First-principles data

compound & space group & case & functional & remark & substitution energy [eV] \\
\hline
CuZn8 & I4/mmm & Ga substituting for Zn (next to 2 Cu and 10 Zn), 1 in 24 & HSE06 & - & 0.12 \\
GaAl5N5P & R3 & Ge substituting for Al (site 1 of 3), 1 in 10 & WC & doubtful: it includes the strain energy of another functional's geometry & 3.64 \\
La8Ge3AsTe4 & R-3m & Cl_Te center (site 2 of 2), substituted fraction x = 1/8 & MACE-MPA-0 (machine-learned potential) & - & -0.38 \\
Ag4Al & C2/m & Au substituting for Ag, 1 in 24 & r2SCAN & - & -0.37 \\
Rb4PbBr6 & R-3c & In_Pb center, substituted fraction x = 1/4 & PBEsol & - & 0.84 \\
barium indium oxide (Ba2In2O5) & C2/m & Pb_In center, substituted fraction x = 1/8 & r2SCAN & - & 2.19 \\
Ti3Nb2C2N3 & I4/mmm & P_N center (next to 2 Nb and 4 Ti), substituted fraction x = 1/15 & HSE06 & doubtful: it includes the strain energy of another functional's geometry & 2.78 \\
delafossite copper aluminum dioxide & R-3m & Cr_Al center, substituted fraction x = 1/16 & vdW-DF2 & doubtful: it includes the strain energy of another functional's geometry & 2.35 \\